First-principles data

ordered Hf0.5Zr0.5O2 in Pc, monoclinic, Mg_Hf-C_O, polar orthorhombic phase, Hf and Zr in alternate (001) planes, charge +1, spin 1/2, on the O site with 2 Hf and 1 Zr at a mean 2.11 Å, about C1 symmetry, nucleus: Zr with 7 O at 2.10 to 2.30 Å, 2.98 Å from the atom with the most spin by PBEsol on HSE06 geometries (remark: this charge is never the stable one) -> ⁹¹Zr quadrupole coupling constant CQ 25.0 MHz, Voronoi atomic spin population ρ 0.015 electrons
monoclinic ZrO2, Pd_Zr, charge +1, spin 1/2, about C1 symmetry, nucleus: Zr with 7 O at 2.04 to 2.30 Å, 4.78 Å from the atom with the most spin by DD-PBE0 on HSE06 geometries (remark: not checked against measurements; a lower, rearranged state exists) -> ⁹¹Zr quadrupole coupling constant CQ -28.1 MHz
ZrSiO4 in I41/amd, F on O's site next to La on Zr's site, charge +1, spin 1/2, about C1 symmetry, nucleus: Zr with 8 O at 2.05 to 2.31 Å, 2.11 Å from the atom with the most spin by HSE06 (remark: the defect's images may have set the spin's place) -> ⁹¹Zr quadrupole coupling constant CQ -25.6 MHz, EFG asymmetry (Vxx − Vyy)/Vzz 0.69, Voronoi atomic spin population ρ -0.014 electrons, s-orbital spin population in the atom's PAW sphere -0.003 electrons, Np↑ − Np↓ in the atom's PAW sphere -0.001 electrons, atomic d spin population ρd (PAW sphere) -0.010 electrons
ferroelectric orthorhombic HfO2, Zr_Hf-Ti_Hf, charge -2, spin 1, about C1 symmetry, nucleus: Zr with 7 O at 2.03 to 2.35 Å, part of the defect, 3.67 Å from the atom with the most spin by DD-PBE0 on HSE06 geometries (remark: not checked against measurements; the electron may be partly the host's own) -> ⁹¹Zr quadrupole coupling constant CQ 18.4 MHz
wurtzite AlN, Zr_Al-Mg_Al, charge -1, spin 1/2, about Cs symmetry, nucleus: Zr with 5 N at 1.99 to 2.73 Å, part of the defect and with the most spin by HSE06 (remark: not checked against measurements) -> ⁹¹Zr quadrupole coupling constant CQ -25.9 MHz, EFG asymmetry (Vxx − Vyy)/Vzz 0.43